Simulation summary

| formula | symmetry | case | observed | method | remark | result |
|---|---|---|---|---|---|---|
| HfPtSe2Te2 | P3m1 | Te_{i}^0 defect, 24-atom supercell | - | r²SCAN+D3(BJ) | - | DOS within ~0.4 eV of E_F 0.309 states/eV per atom |
| beta-Si3N4 | P63/m | v_{Si}^0 defect, 28-atom cell, N-rich growth conditions | - | SevenNet-0 (machine-learned potential) | - | E_f 8.2 eV |
| Ga4AlP2As3 | I-4m2 | (100)-oriented surface, 5.9 Å thick | - | DFT (PBE) | - | electron affinity (EA) 4.9 eV |
| Pb4TeSe3 | Pm-3m | H_{i}^0 defect, 32-atom supercell | - | DFT (r2SCAN) | - | computed E_LUMO − E_HOMO 0.000 eV |
| Hf2Ta3Nb3C8 | P1 | neutral Hf-on-Nb antisite (site 1 of 3), 32-atom cell | - | DFT (r2SCAN) | - | DOS within ~0.4 eV of E_F 0.283 states/eV per atom |
| HfNbCN | P4/mmm | (110)-oriented surface, 11.2 Å thick | - | PET-OMat-S (machine-learned potential) | - | E_surf 1.2 J/m2 |
| Mn3Ni6InGa2 | P-3m1 | - | - | DFT (PBE) | - | formation energy from the elements -0.2 eV/atom |
| W3MoGeSi7 | Pm | - | - | DFT (r2SCAN) | - | DOS within ~0.4 eV of E_F 0.110 states/eV per atom |
| Si2GeSn | Cm | neutral Si-on-Sn antisite (site 2 of 3), 36-atom cell | - | DFT-LDA | - | computed E_LUMO − E_HOMO 0.090 eV |
| MgHg4Te5 | I-4m2 | (100) surface, 9.2 Å film | - | PET-MAD-S 1.6 (machine-learned potential) | - | E_surf 0.2 J/m2 |
| wurtzite CdSe | P63mc | - | C44 = 13.15 GPa (single crystal, 298 K), Poisson's ratio = 0.37, longitudinal speed of sound = 3.57 km/s (single crystal, low temperature, resonant Brillouin scattering), transverse speed of sound = 1.59 km/s, Debye temperature = 181 K | Stillinger-Weber (force field) | - | elastic stiffness c44 28.93 GPa; ν (Hill average) 0.255; longitudinal acoustic velocity (polycrystalline average) 4.073 km/s; polycrystalline shear wave velocity 2.335 km/s; Θ_D (elastic) 255.3 K |
| CsCl-type IrAl | - | (110)-oriented surface, 8.4 Å thick | - | DFT (PBE) | - | work function Φ 5.1 eV |
| In4NPAs2 | R3m | (11-20)-oriented surface, 4.1 Å thick | - | DFT (PBEsol) | - | E_surf 0.4 J/m2 |
| Al2NAs | P3m1 | - | - | LAK | - | DOS within ~0.4 eV of E_F 0.076 states/eV per atom |
| PbSnSSe | R3m | (11-20)-oriented surface, 6.4 Å thick | - | DFT (PBE) | - | average nearest-neighbor distance 2.655 angstrom; distance between the top and bottom atomic planes of the slab 4.197 angstrom; minimum distance between any two atoms 2.543 angstrom |
| HfZrTi2Si8 | Cm | - | - | DFT (PBE) | - | unit-cell parameter a 7.234 angstrom; b-axis lattice constant 7.244 angstrom; c-axis length 7.323 angstrom |
| Ag2NbAsO6 | R32 | - | - | MACE-MPA-0 (machine-learned potential) | doubtful: it relaxed to a cell whose proportions differ from the given one's by over 8% | average volume per atom 16 Å³ per atom |
| In2Ga3As5 | C2 | (100) surface, 9.2 Å film | Ga0.6In0.4As (alloy, F-43m): band gap = 0.9 eV (polycrystal, direct, n-type, extrapolated to 0 K, optical absorption) | DFT (PBEsol) | - | computed band gap E_g 0.7 eV |
| HfZrTi2O8 | P2 | - | - | SevenNet-0 (machine-learned potential) | - | formation energy from the elements -3.3 eV/atom |
| kawazulite (Bi2Te2Se) | - | freestanding sheet, layer number N = 1 | - | DFT (r2SCAN) | - | electron band mass 0.11 m_e |
| Al2AsP | Pmc21 | (010)-oriented surface, 13.6 Å thick | - | HSE06@PBE | - | computed band gap E_g 2.0 eV |
| SrBiO2Cl | Cmcm | Se_{Cl} defect, 25% Se doping | - | DFT (r2SCAN) | - | unit-cell parameter a 5.773 angstrom; b-axis lattice constant 12.71 angstrom; c-axis length 5.622 angstrom; mean distance between the dopant and its 16 nearest neighbours 3.632 angstrom; change in cell volume per atom 2.584 % |
| Sn3MoO8 | Immm | - | - | DFT (PBEsol) | - | D_calc 6.643 g/cm3; average nearest-neighbor distance 2.019 angstrom; unit-cell parameter a 6.481 angstrom; b-axis lattice constant 6.687 angstrom; c-axis length 6.691 angstrom; mean interatomic distance between tin and its 6 nearest neighbouring atoms 2.090 angstrom |
| CoNiAl3 | R3m | Zn_{Ni} defect, 25% Zn doping | - | DFT (PBEsol) | - | unit-cell parameter a 2.752 angstrom; c-axis length 30.85 angstrom; mean distance between the dopant and its 12 nearest neighbours 2.667 angstrom; change in cell volume per atom 1.641 % |
| BaSi2 | P6/mmm | (11-20)-oriented surface, 10.2 Å thick | - | DFT (PBE) | - | work function Φ 3.1 eV |
| γ′-Ni3Al | Pm-3m | (111)-oriented surface, 8.1 Å thick | - | DFT (r2SCAN) | doubtful: it includes the strain energy of another functional's geometry | E_surf 2.1 J/m2 |
| BaPbS2 | R-3m | - | - | DFT (PBE) | - | computed band gap E_g 1.8 eV |
| Ca3Au | Pnma | - | - | DFT (PBEsol) | - | formation energy from the elements -0.5 eV/atom |
| Ti2SeS | P-6m2 | (11-20)-oriented surface, 11.5 Å thick | - | DFT (r2SCAN) | - | DOS within ~0.2 eV of E_F 0.746 states/eV per atom |
| K2PbPCl | Cmmm | (100) surface, 13.1 Å film | - | DFT (PBE) | - | computed band gap E_g 0.0 eV |
| GdCo3Ni2 | P6/mmm | - | - | DFT (PBEsol) | - | formation energy from the elements -0.2 eV/atom |
| Sn2S3Se | Cm | freestanding sheet, 2-layer stack | - | DFT-LDA | - | computed band gap E_g 0.8 eV |